{"formula": "ZrSeTe", "case": "2D sheet, uniaxially strained in-plane by +2%, normal to a shortest lattice vector, remaining dimensions unchanged", "xc": "LDA", "theoretical VBM–CBM gap [eV]": 0.00}
{"formula": "ZnCdTe2", "sg": "R3m", "xc": "GLLB-SC", "theoretical VBM–CBM gap [eV]": 1.42}
{"formula": "R8 germanium", "case": "-2.25% biaxial (11-20) strain at constant perpendicular cell length", "xc": "PBE", "theoretical VBM–CBM gap [eV]": 0.00}
{"formula": "ordered ZrGe0.5Si0.5O4", "sg": "I-4", "xc": "HSE06@PBE", "theoretical VBM–CBM gap [eV]": 6.03}